r2SCAN meta-GGA run on La3Ag4Sn4 (Immm, No. 71) finished: E_f = -0.6 eV atom⁻¹